PET-OMat-S (machine-learned potential) predicts that NbGeAs (I4mm) has a lowest optical phonon at the zone centre (negative if imaginary) of 152.8 cm⁻¹.
r2SCAN predicts that NaPbIrH$_6$ (F$\bar{4}$3m) has a lowest optical phonon at the zone centre (negative if imaginary) of 63.49 cm⁻¹.
PBEsol predicts that CsRbHgO$_2$ (I4mm) has a lowest optical phonon at the zone centre (negative if imaginary) of 51.74 cm⁻¹, a mean lattice thermal conductivity at 300 K of 0.925 W/(m K), a lattice thermal conductivity across the c axis at 300 K of 0.807 W/(m K), a lattice thermal conductivity along the c axis at 300 K of 1.161 W/(m K), a mean lattice thermal conductivity at 300 K with a single isotope of each element of 0.926 W/(m K) and a mean electronic relative permittivity of 3.267.
r2SCAN gives ordered Sr$_2$Si$_{0.5}$Ge$_{0.5}$O$_4$ (F222) (+1.5% shear deformation between [100] and [001]) a lowest optical phonon at the zone centre (negative if imaginary) of 68.83 cm⁻¹.
PBEsol predicts that La$_6$LuScO$_2$ (Fm$\bar{3}$m) (biaxially strained by -0.5% in the (001) plane) has a lowest optical phonon at the zone centre (negative if imaginary) of 48.04 cm⁻¹.
r2SCAN predicts that Hf$_2$Mn$_3$Ga (R$\bar{3}$m) (biaxially strained by -0.5% in the (0001) plane) has a lowest optical phonon at the zone centre (negative if imaginary) of 115.9 cm⁻¹.
PBEsol gives D019 Fe$_3$Ga (biaxially strained by -1.6% in the (10$\bar{1}$0) plane) a lowest optical phonon at the zone centre (negative if imaginary) of 133.8 cm⁻¹.
PBEsol predicts that Pb3MgSnTe5 (R3m) has a lowest optical phonon at the zone centre (negative if imaginary) of 33.45 cm⁻¹.
PBEsol gives Pb$_2$AlTaO$_6$ (Fm$\bar{3}$m) (under an applied pressure of 1.5 GPa) a lowest optical phonon at the zone centre (negative if imaginary) of 21.71 cm⁻¹.
PET-MAD-S 1.6+D3(BJ) (machine-learned potential) gives ordered In$_{0.5}$Ga$_{0.5}$S$_{0.75}$Se$_{0.25}$ (P3m1) (under an applied pressure of 1.5 GPa) a lowest optical phonon at the zone centre (negative if imaginary) of 26.04 cm⁻¹.
HSE06 gives LiVTe$_2$ (P6$_3$/mmc) a lowest optical phonon at the zone centre (negative if imaginary) of 35.83 cm⁻¹.
HSE06 gives VGaF$_6$ (R$\bar{3}$) (biaxially strained by +2.25% in the (0001) plane, cell otherwise fixed) a lowest optical phonon at the zone centre (negative if imaginary) of 73.96 cm⁻¹.
PBEsol predicts that Ga$_2$AlBP$_4$ (Amm2) (-3% strain applied along the [010] axis) has a lowest optical phonon at the zone centre (negative if imaginary) of 77.34 cm⁻¹.
r2SCAN gives Ca$_2$N$_2$H (C2/c) (fixed Ba$_2$N$_2$H cell) a lowest optical phonon at the zone centre (negative if imaginary) of -191.3 cm⁻¹.
r2SCAN gives ordered Ge$_{0.1}$Sn$_{0.9}$ (R3m) (biaxially strained by +3% in the (0001) plane) a lowest optical phonon at the zone centre (negative if imaginary) of 27.51 cm⁻¹.
r2SCAN+D3(BJ) predicts that VF$_2$Cl$_2$ (P2/c) (under an applied pressure of 1.5 GPa) has a lowest optical phonon at the zone centre (negative if imaginary) of 59.61 cm⁻¹.
r2SCAN predicts that Fe$_2$Pd$_4$CuPt (Cmmm) (under an applied pressure of 16 GPa) has a lowest optical phonon at the zone centre (negative if imaginary) of 55.39 cm⁻¹.
HISS gives CoB (Pnma) (+1.6% biaxial strain in the (001) plane) a lowest optical phonon at the zone centre (negative if imaginary) of 177.8 cm⁻¹.
PBEsol gives antiperovskite Ca$_3$SnO a lowest optical phonon at the zone centre (negative if imaginary) of 120.5 cm⁻¹.
PBEsol gives Zr2Zn3Al (Pmm2) a lowest optical phonon at the zone centre (negative if imaginary) of 99.20 cm⁻¹.
HISS gives Nb$_2$CSb (P6$_3$/mmc) (fixed Hf$_2$CSb cell) a lowest optical phonon at the zone centre (negative if imaginary) of 45.44 cm⁻¹.
PBEsol predicts that Hf$_3$VN$_4$ (Pmmm) has a lowest optical phonon at the zone centre (negative if imaginary) of 109.2 cm⁻¹.
PBEsol gives NbCo$_2$Cu (P4/mmm) a lowest optical phonon at the zone centre (negative if imaginary) of 156.5 cm⁻¹.
rVV10 gives L12 Pt$_3$Pb (Pm$\bar{3}$m) a lowest optical phonon at the zone centre (negative if imaginary) of 73.77 cm⁻¹.